Computed values

Compound; Space group; Case; experimental value; Functional; Result
AuO4Ta; C2/c; -; -; G0W0 with the Bethe-Salpeter equation (from r2SCAN); "energy of the lowest direct exciton by G0W0 and the Bethe-Salpeter equation 2.38 eV; binding energy of the lowest singlet exciton on G0W0's levels 0.70 eV"
In3NiRhRuZr3; P-6; -; -; isotropic Eliashberg theory in r2SCAN; superconducting temperature by isotropic Eliashberg theory 4.5 K
Sc4AsS3; I4/mmm; -; -; DFT-r2SCAN; magnetic moment 0.00 μB/atom
Au2O10Pd7 (121) surface; I4_1; -; -; DFT-r2SCAN; surface energy 1.16 J/m2
CsHgSbTe3; Pbca; -; -; DFT-r2SCAN; "lattice thermal conductivity along a at 300 K by the Boltzmann equation in r2SCAN 0.21 W/(m K); lattice thermal conductivity along b at 300 K by the Boltzmann equation in r2SCAN 0.42 W/(m K); lattice thermal conductivity along c at 300 K by the Boltzmann equation in r2SCAN 0.38 W/(m K); free path beyond which half of the heat is carried at 300 K by the Boltzmann equation in r2SCAN 11.6 nm; mean lattice thermal conductivity with one isotope of each element at 300 K by the Boltzmann equation in r2SCAN 0.34 W/(m K); share of the heat-carrying phonons' scattering that is by four-phonon collisions at 300 K by the Boltzmann equation in r2SCAN 13.0 %"
KO3Te; Fm-3m; -; -; DFT-r2SCAN; bulk modulus 148 GPa
HfSe4Sr2; Pbam; temperature: 900, bands: hse06, carriers: electrons, doping: 19; -; r2SCAN's bands fitted to HSE06's (with spin-orbit coupling); band gap of the bands used, in HSE06 with spin-orbit coupling 1.74 eV
B12Pa (11-21) surface; P6_3/mmc; -; -; DFT-r2SCAN; surface energy 2.60 J/m2
γ-iron(II) orthosilicate; -; -; -; r2SCAN+U, with HSE06's ε∞; "highest vibration at Γ, with the longitudinal shift 959 cm⁻¹; width of negative permittivity between 770 and 1250 cm⁻¹ 107 cm⁻¹"
BCuPt3S5; P222_1; temperature: 300; -; DFT-r2SCAN; lattice thermal conductivity along c at 300 K by the Boltzmann equation in r2SCAN 23.25 W/(m K)
dipotassium triselenide; Cmc2_1; -; -; DFT-r2SCAN; change of the gap with temperature near 300 K at a fixed lattice, with r2SCAN's phonons -0.675 meV/K
ordered LuI0.5Br2.5; F222; -; -; r2SCAN, quasi-harmonic to first order; "mean linear thermal expansion at 300 K by r2SCAN 20.5 10⁻⁶/K; mean Grüneisen parameter at 300 K by r2SCAN 0.51; thermal pressure coefficient at 300 K by r2SCAN 0.43 MPa/K"
PoRa; Fm-3m; temperature: 600, carriers: electrons, doping: 19; -; r2SCAN's bands with HSE06's correction to the gap (with spin-orbit coupling); calculated band gap with spin-orbit coupling 1.49 eV
Cl8S10Sn7Te3; P1; -; -; DFT-HSE06; calculated band gap 0.63 eV
HgMoTe2; P-6m2; -; -; DFT-HSE06; calculated band gap 1.46 eV
Ta2VW2C2; I4/mmm; -; -; DFT-PBEsol; volume 12.8 Å³/atom
AlCs3O3 (11-2) surface; C2/m; -; -; DFT-r2SCAN; surface energy 0.27 J/m2
K4ZnOS2; P21/c; -; -; DFT-HSE06; formation energy -1.16 eV/atom
4H-zinc monosulfide; P6_3mc; temperature: 300; ZnS (wurtzite, P63mc): thermal conductivity = 27 W/(m K) (in the basal plane); DFT-HSE06; "lattice thermal conductivity in its best direction at 300 K by the Boltzmann equation in HSE06 30.61 W/(m K); mean lattice thermal conductivity with one isotope of each element at 300 K by the Boltzmann equation in HSE06 32.48 W/(m K); share of the heat-carrying phonons' scattering that is by four-phonon collisions at 300 K by the Boltzmann equation in HSE06 17.0 %; free path beyond which half of the heat is carried at 300 K by the Boltzmann equation in HSE06 338.0 nm; lattice thermal conductivity along a at 300 K by the Boltzmann equation in HSE06 30.61 W/(m K); lattice thermal conductivity along b at 300 K by the Boltzmann equation in HSE06 30.61 W/(m K)"
ZnAs2; P21/c; -; -; DFT-r2SCAN; calculated Kane energy of the transition across the least direct gap 1.28 eV
RbKSi6As6; Cm; -; -; DFT-HSE06; calculated least direct gap 1.63 eV
ordered CuInSe1.5S0.5; C2; -; -; DFT-r2SCAN; electronic permittivity by r2SCAN 11.84
Bi3NbO7; P21; -; -; DFT-HSE06; calculated band gap 3.49 eV
GaSTeTl; Fmmm; -; -; DFT-r2SCAN; magnetic moment 0.00 μB/atom